First-principles data

Formula & System & Functional & Remark & Bader charge on Nb at the site of attack [e] & Bader charge on the leaving O atom [e] & Bader charge on the N atom of the molecule [e] & Partial charge (Bader) on the transferred H [e] \\
\hline
Nb$_{2}$O$_{5}$ in the amorphous state & reaction Nb-O + NH3 → Nb-NH2 + H-O of one molecule with one Nb-O bond, for one 1.86 Å bond taken because it yields a low product, with the molecule placed alongside but not yet reacted, the attacked Nb being bonded to 5 O and the leaving O to 2 Nb at an angle of 110° to that bond & r2SCAN+rVV10 & a learned potential made the glass; other bonds change too & 2.81 & -1.07 & -1.31 & 0.48 \\